Within ωB97M-V//r2SCAN+rVV10, the reaction O-H* + HfCpCl3 → O-Hf(C5H5)Cl2* + HCl (HfCpCl3 = trichloro(cyclopentadienyl)hafnium) at a full inhibitor layer of aniline (bound by aniline + OH* → C6H6N* + H2O; 4.2 per nm²) on amorphous HfO2 with 6.7 OH per nm² (1.19 nm² cell) (remark: not checked against measurements; one patch of a glass that a learned potential made) is found to have an overall reaction energy, separated reactants to separated products of 2.01 eV.